Calculated properties

With r2SCAN+D3(BJ), we obtain for a two-dimensional (2D) nanosheet of TaS₂ (tantalum disulfide) (180°-twisted bilayer, S-on-S stacking) a density of electronic states g(E) within roughly 0.2 eV on either side of the Fermi level of 0.512 states/eV per atom and an interlayer binding energy of the bilayer of 0.298 J/m2.